Computed values

HSE06 on r2SCAN+rVV10 geometries predicts that monoclinic (P21/c) ZrO2 with Si on 6.25% of the cation sites and Ce on 6.25% of the cation sites (stress-free, one quasi-random Zr28Si2Ce2O64 cell) (remark: not checked against measurements; the monoclinic phase is strongly distorted) has a calculated band gap Eg (counting any defect levels) of 4.0 eV.